First-principles data

Task: estimate the PBEsol result for trigonal Cu-Ag-Sn compound Cu2AgSn2 [P-3m1].
Answer: resistivity at 300 K 12.4 μΩ cm

Task: estimate the PBEsol result for cubic Ir-Cu compound IrCu3 [Pm-3m].
Answer: resistivity at 300 K 10.4 μΩ cm

Q: What does PBEsol give for rhombohedral cadmium zirconium nitride (CdZr2N) [R3m]?
A: The resistivity at 300 K is 30.1 μΩ cm.

Q: What does r2SCAN give for hexagonal silver boride (Ag3B) [P6322]?
A: The resistivity at 300 K is 93.5 μΩ cm.

Q: What does PBEsol give for rhombohedral ordered Al0.5Ga0.5 [R-3m] (keeping the MgGa lattice)?
A: The resistivity at 300 K is 11.8 μΩ cm.

Task: estimate the PBEsol result for orthorhombic ordered Al0.5In0.5Sc [Cmcm] (remark: doubtful: this method may have relaxed the cell to another structure than the given one).
Answer: resistivity at 300 K 27.2 μΩ cm

Q: What does PBEsol give for tetragonal ordered TiIn0.5Al0.5 [P4/mmm]?
A: The resistivity at 300 K is 20.9 μΩ cm.

Task: estimate the r2SCAN result for orthorhombic TiTa2Ge2Si4 [C222].
Answer: resistivity at 300 K 16.5 μΩ cm

Q: What does r2SCAN give for tetragonal Ti-Pt-Ni-Zn compound TiPtNiZn [I-4m2] (remark: doubtful)?
A: The resistivity at 300 K is 47.5 μΩ cm.

Q: What does r2SCAN give for trigonal Sr-La-Al compound SrLa3Al8 [P3m1]?
A: The resistivity at 300 K is 67.0 μΩ cm.

Q: What does PBEsol give for tetragonal Ca-Al-Cu compound CaAl2Cu4 [I4/mmm]?
A: The resistivity at 300 K is 9.7 μΩ cm.

Task: estimate the PBEsol result for tetragonal zirconium tungsten silicide (Zr2WSi2) [P4/mbm].
Answer: resistivity at 300 K 35.7 μΩ cm

Q: What does PBEsol give for TiNb6In [Pm-3] (remark: doubtful)?
A: The resistivity at 300 K is 101.7 μΩ cm.

Task: estimate the PBEsol result for ZrAg2In [P2/m].
Answer: resistivity at 300 K 17.2 μΩ cm

Task: estimate the r2SCAN result for tetragonal Sr-Mg-Sn-Al compound SrMgSn2Al [I-4m2].
Answer: resistivity at 300 K 44.4 μΩ cm

Q: What does PBEsol give for trigonal Hf4In2CO [P-3m1] (keeping the Ti4In2CO lattice)?
A: The resistivity at 300 K is 47.9 μΩ cm.

Q: What does PBEsol give for trigonal Ga3AlN2P2 [P3m1] (ε_[11-20] = +0.75%, uniaxial) (remark: doubtful)?
A: The resistivity at 300 K is 53.8 μΩ cm.

Q: What does r2SCAN give for cubic calcium indium oxide (Ca3InO) [Pm-3m] (under an applied pressure of 6 GPa)?
A: The resistivity at 300 K is 37.1 μΩ cm.

Q: What does PBEsol give for LaIr2GeSi [I4mm]?
A: The resistivity at 300 K is 22.1 μΩ cm.

Task: estimate the r2SCAN result for cubic ordered Hf0.5Zr0.5Re2 [F-43m] (remark: doubtful).
Answer: resistivity at 300 K 55.3 μΩ cm

Q: What does PBEsol give for tetragonal lanthanum palladium gallium silicide (LaPdGa2Si) [I4mm]?
A: The resistivity at 300 K is 23.5 μΩ cm.

Q: What does PBEsol give for tetragonal Ta-Ir-Cu compound TaIrCu2 [I4/mmm]?
A: The resistivity at 300 K is 28.4 μΩ cm.

Q: What does PBEsol give for orthorhombic tantalum vanadium nitride (TaVN2) [Pmma]?
A: The resistivity at 300 K is 22.8 μΩ cm.

Q: What does PBEsol give for hexagonal Nb2W3C2N3 [P-6m2]?
A: The resistivity at 300 K is 45.7 μΩ cm.